Computed values

Task: estimate the ωB97M-V/SMD//B3LYP-D4 result for the second transition state in the aqueous cleavage of the Ge-Ge bond of Ge(GeH3)(OH)2-GeH3 (a cluster model of germanium) by HF (6 further explicit waters, etchant at 1 mol/L, associative path; at this point: Ge-Ge breaks).
Answer: Wiberg bond index of the Ge–Ge bond to the leaving group 0.09, net atomic charge of the germanium centre from intrinsic atomic orbitals 1.35 e and charge of the departing Ge atom in the intrinsic atomic orbital basis -0.39 e